Within PBEsol, a (001)-oriented film of MgAs<sub>2</sub> (about 8 Å thick, with Bi for the outermost As) is found to have a calculated band gap of 0.83 eV. Within LC-ωPBE, a neutral Ge-site vacancy (V<sub>Ge</sub>) (3-fold site) in GeSe [No. 8] (30-atom cell) (remark: doubtful) is found to have a calculated widest gap near the Fermi level of 4.221 eV. Measurements on undoped GeSe (orthorhombic, Pnma) find a band gap of 1.16 eV. Within vdW-DF-cx, a neutral H interstitial (H<sub>i</sub>) in Tl<sub>2</sub>HgSiTe<sub>4</sub> [No. 121] (32-atom cell) (remark: doubtful: the moment doesn't fit the electron count, so bands are partly filled on this k-mesh) is found to have a net spin moment of the cell of 0.627 μB and a largest spin moment on one atom of 0.110 μB. Within PBEsol, a neutral Co-site vacancy (V<sub>Co</sub>) (next to 11 Co and 1 Pd) in Co<sub>8</sub>Pd [No. 139] (27-atom cell) is found to have a density of states within about 0.4 eV of the Fermi level of 1.101 states/eV per atom, a spin polarisation near the Fermi level of -62.80 %, a net spin moment of the cell of 39.2 μB and a largest spin moment on one atom of 1.778 μB. Within PBEsol, VPd<sub>2</sub>NiGe<sub>2</sub> [No. 115] is found to have a volume of 14.1 Å³ per atom. Cd<sub>4</sub>Pt<sub>4</sub>Si<sub>3</sub>Ge [No. 6] was studied in r2SCAN+rVV10 (remark: doubtful: it includes the strain energy of another functional's geometry), where its energy of mixing from CdPtSi and CdPtGe in the Pnma structure equals -0.082 meV/atom. Si2C3 [Cm] was studied in r2SCAN, where its calculated widest gap near the Fermi level equals 0.964 eV and its calculated gap between filled and empty levels equals 0.964 eV. ZrMoWO<sub>8</sub> [No. 156] was studied in rev-vdW-DF2, where its formation energy equals -2.56 eV per atom. Within HSEsol+SOC, the Ti<sub>4</sub>IrRh (101) surface [No. 123] (8.7 Å film) is found to have a calculated band gap of 0.00 eV. Pb substituting for Ti in orthorhombic CaTiO3 [Pnma] (1 in 8) was studied in HSE06, where its calculated widest gap near the Fermi level equals 3.950 eV and its calculated gap between filled and empty levels equals 3.950 eV. Experimentally, undoped CaTiO3 (Pnma) has a band gap of 3.49 eV. the BaCuAs (110) surface [No. 109] (9.4 Å film) was studied in HISS, where its calculated smallest direct gap equals 1.271 eV. Within PBEsol, a substitutional Mg impurity at the Ti site (Mg<sub>Ti</sub>) in Ti<sub>6</sub>PdSb [No. 200] (8.33% Mg) is found to have a density of states within about 0.4 eV of the Fermi level of 1.152 states/eV per atom. Within r2SCAN+SOC, the Ta<sub>2</sub>Mo<sub>2</sub>CN (10-10) surface [No. 164] (13.4 Å film) is found to have a work function of 3.86 eV. A neutral Br vacancy in KSrBr3 [R-3] (30-atom cell) was studied in PBEsol, where its net spin moment of the cell equals 1 μB and its largest spin moment on one atom equals 0.056 μB. the CoNiCuAl<sub>2</sub> (11-20) surface [No. 156] (5.9 Å film) was studied in PET-OMat-S (machine-learned potential), where its surface energy equals 1.54 J/m². Within r2SCAN, SnSb<sub>3</sub> [No. 166] is found to have a lattice constant a of 8.603 Å and a lattice constant c of 11.60 Å.